compound & symmetry & method & result \\
\hline
ZrMo3Ge2 & I4mm, no. 107 & DFT-LDA & density of states N(E) averaged over approximately EF ± 0.2 eV 0.553 states/eV per atom \\
WMoRuNi & Pmmm, no. 47 & HISS & density of states N(E) averaged over approximately EF ± 0.2 eV 0.377 states/eV per atom; mean magnitude of the group velocity on the Fermi surface 7.274 10⁵ m/s \\